r2SCAN+rVV10//rev-vdW-DF2 predicts that the reaction SiH3Cl* → SiH3* + Cl* on Si-terminated MnP-type RhSi(011) (axes b < a < c) precovered with 8.8 Cl per nm² (surface cell area 1.58 nm²) (remark: the same calculation in rev-vdW-DF2 missed its lab check on clean surfaces' barriers) has an intrinsic activation energy of the surface step, from the adsorbed reactant of 1.65 eV, a reverse barrier height, E$_{b}$,rev, from products at infinite separation on the surface of 2.06 eV and a transition-state energy relative to the gas-phase reactant of 1.34 eV.

LAK on r2SCAN geometries gives an O atom (bonded to 1 Ga and 2 Zn; 2.46 Å from the defect) at interstitial H (charge -1; as H on metal; nearest metals Zn at 1.6 Å, Zn at 1.8 Å, Ga at 2.5 Å, Zn at 3.1 Å and In at 3.2 Å) in a-InGaZnO (In:Ga:Zn = 1:3:6) (remark: such values missed their lab check; a learned potential made the glass; usually not the lowest form at this charge) a ¹⁷O quadrupolar coupling constant C_Q of -3.61 MHz.

HSE06-D3(BJ)//r2SCAN+rVV10 gives the reaction Zr* + 4 F* + 3 CH3COOH(g) → Zr vacancy + ZrF(CH3COO)3(g) + 3 HF(g) at a top Zr atom (originally bonded to 6 F) on β-ZrF4(100) (1.54 nm² cell) (remark: r2SCAN+rVV10 missed its lab check on which materials etch) an energy change of the overall reaction per etched atom of 3.40 eV.

transition-state theory on HSE06-D3(BJ)//r2SCAN+rVV10 predicts that the etch step (*N)2SnF2 + HF(g) → (*N)SnF3···*NH (HF adding across the Sn-N back bond; once the site has reacted with 1 HF; Sn in place of the reacting Si atom; the site also has a dative bond to *NH2) on β-Si$_{3}$N$_{4}$(0001) with 6.0 × 10¹⁴ NH$_{2}$/cm² and 6.0 × 10¹⁴ NH/cm² (1.50 nm² surface cell) (remark: r2SCAN+rVV10 missed its lab check on barriers) has a log base 10 of the number of barrier crossings per second per open site from the gas at 250 °C and 1 Torr of 4.7, a log base 10 of the number of barrier crossings per second per open site from the gas at 600 °C and 1 Torr of 3.6, a common logarithm of the rate coefficient in s⁻¹ for crossing the barrier from the adsorbed state at 25 °C of 4.3, a common logarithm of the rate coefficient in s⁻¹ for crossing the barrier from the adsorbed state at 250 °C of 7.8 and a common logarithm of the rate coefficient in s⁻¹ for crossing the barrier from the adsorbed state at 600 °C of 9.7.

r2SCAN+rVV10 predicts that Y/F co-doped BaZrO$_{3}$ perovskite (1 Y replacing Zr and 1 F replacing O per 8 f.u.) (most stable of the configurations tested, unstressed, monoclinic Cm) (remark: not checked against measurements) has a maximum O displacement from the ideal position of 0.37 Å and a maximum F displacement from the ideal position of 0.35 Å.

PBEsol on HSE06 geometries predicts that a substitutional palladium impurity at the zirconium site (PdZr) in m-ZrO$_{2}$ (charge +1, spin 1/2, about C1 symmetry, nucleus: Zr with 7 O at 2.04 to 2.30 Å, 4.78 Å from the atom with the most spin) (remark: hardly checked against measurements for such a metal; a lower, rearranged state exists; the isotropic part is numerically unsure by about 3 MHz; the isotropic part lacks core polarization) has a ⁹¹Zr Fermi contact term A$_{iso}$ of 0.00 MHz.

CCSD(T)//ωB97X-D3(BJ) gives the gas-phase ion-pair formation e⁻ + AuMe(PF3) → AuMe⁺ + PF3⁻ + e⁻ (remark: not checked against measurements) a 0 K thermochemical limit for the reaction of 11.35 eV.

RPBE on rescaled PBEsol geometries gives the ledge along [3$\bar{3}$1] on the (110)-oriented surface of WSi$_{2}$ (C11b structure, unreconstructed, one layer high) (remark: the same calculation in r2SCAN+rVV10 missed its lab check) an isolated-step energy per unit length (extrapolated from terrace widths of 3.4 to 10.2 Å) of 95.2 meV/Å.

DFT (r2SCAN) predicts that an O atom (bonded to 3 In and 1 Ga at 2.08 to 2.22 Å) in a-InGaO (In:Ga = 2:1) (non-defective cell, melt-quench realization 6) (remark: such values missed their lab check; a learned potential made the glass) has a ¹⁷O quadrupolar coupling constant C_Q of 1.23 MHz and an EFG tensor asymmetry of 0.58.

r2SCAN+rVV10 predicts that the band of the Ge-H stretch of GeH bonded to three Si (one mode per cell) at the reacting site before the step Br* + H* → HBr(g) (at neighbouring atoms of two dimers in one row (Ge-Br and Ge-H)) on Si(001)-2×1 with all other surface sites capped by H (cell area 2.4 nm²) (remark: not checked against measurements) has an IR intensity per cell with the field normal to the surface of 18 km/mol.

r2SCAN+rVV10//rev-vdW-DF2 predicts that Al(CH$_{3}$CH(CH$_{2}$)CH$_{3}$)2(CH$_{2}$CHCH$_{2}$)* on Ni$_{2}$Al$_{3}$(10$\bar{1}$1) (Al-terminated) (remark: the same calculation in rev-vdW-DF2 missed its lab check; some starts fell apart, so it may be short-lived) has an adsorption energy ΔE$_{ads}$ (exothermic negative) of -2.54 eV and a formation energy referenced to solid Al and gas-phase CH$_{4}$ and H$_{2}$ of 6.90 eV.

r2SCAN+rVV10 gives the ligand transfer F* + Zn(CH3)2 → CH3* + ZnF(CH3), which hands CH3 to a top Zr atom (originally bonded to 6 F) on (100) surface of β-ZrF$_{4}$ (1.54 nm² surface cell) (remark: the saddle covers only part of the step; the saddle may be that of another motion) a Bader charge of the reacting Zr at the TS of 2.83 e, a Bader charge of the reacting F at the TS of -0.72 e, a Bader charge of the reacting Zn at the TS of 0.96 e and a Bader charge of the reacting C at the TS of -0.55 e.

binary-encounter-Bethe (BEB) theory on G0W0 levels//ωB97X-D3(BJ) gives gaseous SnH2(C2H4) (name: (ethylene)dihydridotin) (remark: not checked against measurements) a σ$_{ion}$ (total, electron impact, 70 eV) of 11.4 Å², a σ$_{ion}$ (total, electron impact, 100 eV) of 10.5 Å², a σ$_{ion}$ (total, electron impact, 200 eV) of 7.76 Å², a σ$_{ion}$ (total, electron impact, 500 eV) of 4.32 Å² and a σ$_{ion}$ (total, electron impact, 1000 eV) of 2.56 Å².

hybrid DFT (HSE06) gives tungsten at an interstitial site (W$_\text{i}$) in bixbyite La$_{2}$O$_{3}$ (remark: a lower state may be missing; a charge may not be stable; this method missed its lab check on levels) a photoluminescence linewidth at 300 K for recombination of a conduction-band electron with the defect in charge state +5 of 0.65 eV.

LAK on r2SCAN geometries predicts that an O atom (bonded to 1 Ga and 3 Zn; 3.28 Å from the defect) at interstitial H (charge -1; as a hydroxyl; nearest metals Zn at 2.5 Å, Ga at 2.5 Å, Zn at 2.5 Å, Ga at 2.6 Å and Ga at 3.0 Å) in a-GaZnO (Ga:Zn = 1:1) (remark: such values missed their lab check; a learned potential made the glass; metals trap two of the electrons; includes a lasting rearrangement of the glass) has a ¹⁷O quadrupolar coupling constant C_Q of -1.13 MHz.

RPBE predicts that an ordered alloy formed by replacing 1 out of every 16 Ru atoms with In in Ru (space group P6$_{3}$/mmc, no. 194) (neutral Ru$_{15}$In supercell, space group P$\bar{6}$m2, uniaxial tension along [0001], all other stress components relaxed) (remark: not checked against measurements; earlier instabilities weren't tested; the pure host has one before its peak) has a theoretical tensile strength, taken at the first true-stress peak of 26.8 GPa, an ε$_{eng}$ at peak tensile stress of 12.5 % and a relative change in theoretical tensile strength σ$_{th}$ vs. the pure host of -32.8 %.

LAK on r2SCAN geometries predicts that an O atom (bonded to 2 In and 1 Ga; 3.32 Å from the defect) at an O vacancy holding one H (charge +1; as H on metal; the missing O was bonded to 1 In and 2 Ga; nearest metals Ga at 1.6 Å, In at 2.1 Å, Ga at 2.1 Å, In at 3.5 Å and Ga at 3.7 Å) in a-InGaO (In:Ga = 1:1) (remark: such values missed their lab check; a learned potential made the glass) has a ¹⁷O quadrupolar coupling constant C_Q of 4.80 MHz.

DFT (PBEsol) predicts that diffusion of the pair of substitutional Ru and a vacancy on Rh sites along the Σ5 (310)[001] symmetric tilt grain boundary in CsCl-type RhAl (remark: not checked against measurements) has a migration activation energy E$_{a}$,m parallel to [001] of 2.46 eV, a migration activation energy E$_{a}$,m parallel to [1$\bar{3}$0] of 4.68 eV, a lowest activation energy for migration along the boundary minus that in the bulk of -1.67 eV and a migration barrier in the easiest direction minus the bulk's, plus the segregation energy of -1.85 eV.

DFT (r2SCAN) predicts that a substitutional oxygen impurity at the phosphorus site complexed with a substitutional beryllium impurity at the indium site (OP–BeIn) in zinc-blende InP (space group F$\bar{4}$3m, no. 216) (charge +2, Cs symmetry, further mode above the host's phonon bands: the highest of 4, largest on a P with 4 In as neighbours) has a wave number within the harmonic approximation of 358 1/cm.

RPBE on rescaled r2SCAN geometries predicts that F bound to a monovacancy in Re (space group P6$_{3}$/mmc, no. 194) (equilibrium vacancies, 1 bar HF + 1 bar H$_{2}$, compound formation excluded) (remark: not checked against measurements) has a base-10 logarithm of the solid solubility of fluorine at 100 °C in atoms per matrix atom of -67.1, a base-10 logarithm of the solid solubility of fluorine at 400 °C in atoms per matrix atom of -39.2 and a base-10 logarithm of the solid solubility of fluorine at 800 °C in atoms per matrix atom of -26.1.

r2SCAN on r2SCAN+rVV10 geometries predicts that a Cl atom (bonded to W, and to Rh of the surface; one of 2 alike) of intact adsorbed WCl6 on clean Rh(111) (surface coverage 1.01 nm⁻²) (remark: at best metastable, as a reacted form is lower) has a Q$_{Bader}$ of Cl (ground state) of -0.47 e, a QTAIM charge of Cl in the presence of the core hole, including the hole's charge of -0.01 e and an extra electrons in the adsorbate's Bader volumes with the core hole relative to the ground state (overestimate of charge transfer) of 0.75.

harmonic transition-state theory on rev-vdW-DF2 predicts that dissociation of adsorbed SiH$_{2}$Cl$_{2}$ into SiH$_{2}$Cl* and Cl* on the Ni/Si-terminated (111) surface of NiSi at a Cl precoverage of 6.9 nm⁻² (surface cell area 1.16 nm²) (remark: this method missed its lab check on clean surfaces' barriers) has a log10 of the rate constant of the forward reaction in s⁻¹ at 200 °C of -2.3, a log10 of the rate constant of the forward reaction in s⁻¹ at 300 °C of -0.1, a log10 of the rate constant of the forward reaction in s⁻¹ at 400 °C of 1.6 and a log10 of the reactive sticking coefficient at 300 °C, neglecting site blocking by the layer of -13.0.

DFT (PBEsol) gives Na solute atom in the [001]-tilt Σ5 (210) symmetric grain boundary of bcc Mo (one solute per 0.89 nm² of boundary area) (remark: only its sign in r2SCAN was checked against measurements) a Rice-Wang ΔW$_{sep}$ per solute, no solute migration to a better surface site after cleavage (< 0 embrittling) of -2.09 eV.

DFT (r2SCAN) predicts that a substitutional silicon impurity at the hafnium site complexed with a substitutional lutetium impurity at the hafnium site (SiHf–LuHf) in monoclinic HfO$_{2}$ (space group P2$_{1}$/c, no. 14) (charge -1, atom: Lu with 7 O at 2.12 to 2.32 Å, part of the defect) has a QTAIM atomic charge of Lu in the ground state of 2.21 e.